Simulation summary

WVO4 (I4_1md) / DFT-r2SCAN / cell parameter a: 6.675 Å / lattice constant c: 5.599 Å
Sc4Zr (C2/m), titanium at the scandium position, 1 of 24 replaced / AM05 / electronic density of states near the Fermi level (within about 0.4 eV): 1.575 states/eV per atom
Ni7GaAs2 (I4/mmm), (1 0 0) slab, t_film = 5.4 Å / r2SCAN+rVV10 (remark: doubtful: the cells may differ in a second way, such as a distortion that only some of them made, so their differences needn't come from the stated change) / specific surface energy: 1.95 J/m^2
Y5TeSe5 (P-1), neutral Y vacancy (site 2 of 3), 33-atom cell / DFT-r2SCAN / mean outward relaxation of the nearest neighbours around the defect: 0.036 Å / largest host-atom relaxation distance: 0.179 Å
RuPd7 (Fm-3m) / DFT-PBEsol / electronic density of states near the Fermi level (within about 0.4 eV): 1.595 states/eV per atom
ZrAg5 (P4/mmm), cadmium at the silver position (site 3 of 3), 1 of 20 replaced / DFT-PBEsol / substitution energy: -0.18 eV
Ba3RhC3N3 (P6_3/m), (0001) slab, t_film = 11.5 Å / PET-OMat-S (machine-learned potential) / specific surface energy: 0.33 J/m^2
YFe2GeP (I4mm), neutral germanium-on-phosphorus antisite, simulation box of 25 atoms / vdW-DF-cx (remark: doubtful: the average over energy may be far from the value at the Fermi level itself, and can even change the other way) / electronic density of states near the Fermi level (within about 0.4 eV): 0.726 states/eV per atom
CaLa9Y2 (P4/mmm) / DFT-HSE06 / electronic density of states near the Fermi level (within about 0.4 eV): 1.241 states/eV per atom
Gd2Cl3 (C2/m), neutral Gd interstitial, 30-atom cell / DFT-PBEsol / largest host-atom relaxation distance: 0.452 Å
TiWB2 (Amm2), neutral W vacancy, 28-atom cell / DFT-r2SCAN / mean outward relaxation of the nearest neighbours around the defect: 0.000 Å / largest host-atom relaxation distance: 0.106 Å
WRh8 (I4/mmm), (1 0 0) slab, t_film = 8.1 Å / DFT-r2SCAN / specific surface energy: 2.65 J/m^2
LaCoSb2 (P4/nmm), (1 0 1) slab, t_film = 4.0 Å / HSE03 / calculated energy gap: 0.00 eV
Ti3RuZn2 (P4/mmm) / MACE-MPA-0 (machine-learned potential) / V/N: 15.2 A^3/atom
Ta6Ru5Rh (C2/m), (1 0 0) slab, t_film = 18.7 Å / vdW-DF3-opt1 / E_vac − E_F: 4.74 eV
BaTeSeS (Pmm2) / DFT-PBEsol / V/N: 28.9 A^3/atom
BaSrAg2Te2F2 (P4mm), Se substituting for Te (site 2 of 2), 1 in 8 / DFT-HSE06 / calculated widest gap in the density of states around E_F: 2.203 eV / calculated energy of the lowest unoccupied state relative to the highest occupied state: 2.203 eV
BaPt2CuGa4 (R-3m), neutral platinum-on-gallium antisite (10-fold site), 32-atom host supercell, chemical potentials taken from the elemental phases / DFT-HSE06 (remark: doubtful: it includes the strain energy of another functional's geometry) / defect formation enthalpy ΔH_f: -0.04 eV
ordered Hg0.375Zn0.625S0.875Se0.125 (P3m1), neutral mercury vacancy (site 3 of 3), 48-atom host supercell, chemical potentials taken from the elemental phases / optPBE-vdW (remark: doubtful: it includes the strain energy of another functional's geometry) / defect formation enthalpy ΔH_f: 1.18 eV
La2PoH4 (R-3m) / DFT-HSE06 / calculated widest gap in the density of states around E_F: 2.124 eV / calculated energy of the lowest unoccupied state relative to the highest occupied state: 2.124 eV
Au2AgZn (R-3m), (11-20) surface, 8.6 Å film / r2SCAN+SOC / calculated energy gap: 0.00 eV
ordered K0.5Li0.5CuBr2 (I222) / DFT-r2SCAN / V/N: 27.8 A^3/atom
CdZn2O3 (I-4m2), iron at the zinc position, 1 of 10 replaced / r2SCAN+rVV10 (remark: doubtful: the moment doesn't fit the electron count, so bands are partly filled on this k-mesh) / total spin moment per cell: 4.889 Bohr magnetons / largest atomic spin magnetic moment: 3.819 Bohr magnetons
Ti6V2CN3 (Cm) / DFT-HSE06 / electronic density of states near the Fermi level (within about 0.4 eV): 0.442 states/eV per atom
cesium bromide (P6_3/mmc), (11-20) slab, t_film = 12.4 Å / MS2 (remark: doubtful: it includes the strain energy of another functional's geometry) / specific surface energy: 0.17 J/m^2
Hf4SnSe8Te2 (P3m1), bromine at the tellurium position (site 1 of 2), 1 of 6 replaced / rVV10 / substitution energy: -1.08 eV
Y2InN (Cmcm), (1 1 0) slab, t_film = 10.3 Å / DFT-PBEsol / specific surface energy: 1.41 J/m^2
Zr2V3Ir (P6_3/mmc), (10-10) slab, t_film = 8.9 Å / DFT-PBEsol / E_vac − E_F: 3.73 eV
CsHPtF6 (C2), neutral fluorine vacancy (site 3 of 3), simulation box of 36 atoms / HISS / calculated energy of the lowest unoccupied state relative to the highest occupied state: 3.510 eV / total spin moment per cell: 1 Bohr magnetons / largest atomic spin magnetic moment: 0.633 Bohr magnetons
RhCo3PtAg (Cm), copper at the silver position, 1 of 6 replaced / DFT-r2SCAN / electronic density of states near the Fermi level (within about 0.4 eV): 0.814 states/eV per atom / spin polarization around the Fermi energy: -62.92 % / total spin moment per cell: 42.95 Bohr magnetons / largest atomic spin magnetic moment: 2.143 Bohr magnetons
Nb5Mo4Cu (P4/mmm) / DFT-r2SCAN / cell parameter a: 3.234 Å / lattice constant c: 15.64 Å
Mo3Ru (Pm-3n) / DFT-HSE06 / electronic density of states near the Fermi level (within about 0.4 eV): 0.838 states/eV per atom